With PBEsol, we obtain for ilmenite-type ZnTiO3 (R-3) an enthalpy of formation of -2.49 eV/atom. When it is measured, the formation enthalpy is -309.1 kcal/mol, or -2.681 eV/atom (298 K). With LDA, we obtain for La2FeCoO6 (R-3) (remark: doubtful: it includes the strain energy of another functional's geometry) an enthalpy of formation of -2.70 eV/atom. Calculations on MgIn2S3 (P-3m1, #164) with r²SCAN yield an enthalpy of formation of -0.87 eV/atom. With HSE06, we obtain for Fe3Cu (P6_3/mmc, #194) (remark: doubtful: it includes the strain energy of another functional's geometry) an enthalpy of formation of 0.32 eV/atom.